Simulation summary

| Compound | Space group | Case | Method | Remark | Result |
|---|---|---|---|---|---|
| hexagonal HfB2 | P6/mmm | diffusion of interstitial manganese | RPBE on r2SCAN geometries | not checked against measurements; may not be converged with the cell's size | solution energy at the highest saddle point, relative to bulk Mn 9.97 eV |
| Zr | P63/mmc | Zn migration by the interstitial mechanism | PBEsol on r2SCAN geometries | not checked against measurements; a lower path may be missing | solution energy at the highest saddle point, relative to bulk Zn 1.88 eV |